rigid-ion Morse (force field) gives rutile GeO2 (P42/mnm) (-2.25% biaxial strain in the (110) plane, other dimensions held) an elastic strain energy of 23.11 meV/atom and a mean in-plane normal stress in the tension-positive convention of -18.53 GPa.